crystal & system & functional & remark & result \\
\hline
alpha-Ge & Sn$_{i}$ diffusion, path: the lowest for long-range travel, charge +2 & PBEsol & a rival form or path lies close; the same calculation in r2SCAN missed its lab check & lowest principal value of the saddle's elastic dipole less the ground state's orientation average (positive if it expands the crystal) -1.6 eV; middle principal value of the saddle's elastic dipole less the ground state's orientation average (positive if it expands the crystal) -1.3 eV; highest principal value of the saddle's elastic dipole less the ground state's orientation average (positive if it expands the crystal) -1.3 eV \\
gas-phase dissociative electron attachment e⁻ + GeMe3(NH2) → GeMe2(NH2)⁻ + CH3 & - & CCSD(T)//ωB97X-D3(BJ) & not checked against measurements & thermochemical threshold energy at 0 K 2.10 eV \\